First-principles data

According to r2SCAN meta-GGA, an O atom (bonded to 2 Ga and 1 Zn; 3.69 Å from the defect) at interstitial H (charge -1; as H on metal; nearest metals Zn at 1.6 Å, Ga at 2.0 Å, Zn at 3.0 Å, Zn at 3.1 Å and In at 3.2 Å) in amorphous InGaZnO4 of low density (5.53 g/cm³) (remark: not checked against measurements; a learned potential made the glass; usually not the lowest form at this charge; without the cell's charged background, about 0.2 eV higher per unit of positive charge; with the core hole its sign may differ) has an initial-state O 1s binding-energy shift (relative to its element's mean in the defect-free film) of -0.18 eV and an initial-state O 1s binding-energy shift (relative to the same atom without the defect) of -0.17 eV.